Computed values

GaNW<sub>3</sub> (space group Pm-3m), -3.6% uniaxial strain along [001], other dimensions held
functional: DFT-PBEsol
density of states within about 0.2 eV of the Fermi level: 0.442 states/eV per atom
energy relative to the unstrained cell: 35.82 meV/atom
uniaxial stress, positive in tension: -24.66 GPa